Simulation summary

(OH + H)/Si(100)-(2×1) (one pair per dimer, all OH on one side of the row), In atom (bonded to 3 Cl, and to O of the surface) of intact adsorbed InCl3, 0.85 nm⁻² coverage
functional: HSE06 ΔSCF on r2SCAN+rVV10 geometries
remark: not checked against measurements; the surface is metastable, as it has a lower form; less sure, as electrons probably drifted into a level that the hole pulls down
E_B(In 3d5/2) − E_B(In 3d5/2 of In bonded to 3 Cl in gas-phase InCl3): -2.81 eV

surface-hydroxylated bixbyite-structured In2O3(111) bearing 3.4 bridge-bonded OH per nm², surface In atom (bonded to 5 O, and to Cl of the adsorbate; 1.7 Å below the adsorbate-free surface's top heavy atom; one of 2 alike) beside reacted SiMe3Cl (split into C3H9Si (on O) and Cl (on In)), 0.56 nm⁻² coverage
functional: r2SCAN ΔSCF on r2SCAN+rVV10 geometries
remark: its lab check passed, but had no case like this; other products may be lower
In 3d5/2 BE shift from the substrate signal: 0.42 eV
initial-state In 3d5/2 chemical shift referenced to the substrate signal: 0.39 eV
final-state (screening) contribution to the In 3d5/2 binding energy shift from the substrate line: 0.03 eV

TiN(111) slab capped by a complete layer of NH in place of the next N plane, In atom (in C2H6In; bonded to 2 C, and to 2 N of the surface) of the adsorbed product of the step N-H* + InMe3 → N-InMe2* + CH4, 1.08 nm⁻² coverage
functional: r2SCAN ΔSCF on r2SCAN+rVV10 geometries
remark: not checked against measurements; an idealized termination; the product may have lower forms; the hole is probably overscreened in this small cell
work-function-corrected In 3d5/2 core-level shift relative to In bonded to 3 C in gaseous InMe3 (adsorbate-free surface Φ added): -3.31 eV
final-state (screening) part of the In 3d5/2 shift (relative to In bonded to 3 C in gaseous InMe3, after adding the adsorbate-free surface's work function): -2.22 eV

amorphous HfO2 surface at a coverage of 6.7 F atoms per nm², In atom (bonded to 3 C, and to O of the surface) of intact adsorbed InMe3, 0.84 nm⁻² coverage
functional: r2SCAN ΔSCF on r2SCAN+rVV10 geometries
remark: not checked against measurements; one small patch, and a learned potential made the glass; the surface is metastable, as it has a lower form
In 3d5/2 BE shift (ref. In with 3 C neighbors in InMe3 gas): -0.51 eV
initial-state contribution to the In 3d5/2 core-level shift relative to In bonded to 3 C in gaseous InMe3: 0.78 eV
screening contribution to the In 3d5/2 binding-energy shift relative to gas-phase TMIn (In bonded to 3 C): -1.29 eV

low-cristobalite SiO2 (101) facet terminated by single silanols at 4.9/nm², In atom (in CH2In; bonded to C, and to 2 O of the surface) of the adsorbed product of the step O-InMe2* → O-In(CH2)* + CH4 (earlier: InMe3 binds at O-H and loses Me as CH4), 0.61 nm⁻² coverage
functional: PBEsol ΔSCF on r2SCAN+rVV10 geometries
remark: not checked against measurements; the product may have lower forms
In 3d5/2 BE shift (ref. In with 3 C neighbors in InMe3 gas): 0.39 eV

Si-terminated bare CoSi2(111) surface (outermost trilayer Si-Co-Si), In atom (in CH3In; bonded to C, and to 3 Si and 3 Co of the surface) of reacted InMe3 (split into CH3In (on Co and Si), CH3 (on Co and Si) and CH3 (on Si)), 0.91 nm⁻² coverage
functional: RPBE ΔSCF on r2SCAN+rVV10 geometries
remark: not checked against measurements; other products may be lower
work-function-corrected In 3d5/2 core-level shift relative to In bonded to 3 C in gaseous InMe3 (adsorbate-free surface Φ added): -1.39 eV

bare (110) face of InP, surface In atom (bonded to 3 P, and to O of the adsorbate; 0.3 Å below the adsorbate-free surface's top heavy atom) beside reacted RuO4 (split into O3Ru (on In and P) and O (on In and P)), 0.68 nm⁻² coverage
functional: r2SCAN ΔSCF on r2SCAN+rVV10 geometries
remark: its lab check passed, but had no case like this; other products may be lower
In 3d5/2 BE shift from the substrate signal: -0.12 eV
initial-state In 3d5/2 chemical shift referenced to the substrate signal: -0.34 eV
final-state (screening) contribution to the In 3d5/2 binding energy shift from the substrate line: 0.22 eV